aluminum in Fm-3m, cubic, fully relaxed (111)[1-10] shear deformation by r2SCAN (remark: not checked against measurements; approximate; only a few wavevectors were tested) -> true stress at the first instability (by a soft phonon) 4.49 GPa, engineering shear strain at the first instability 15.2 %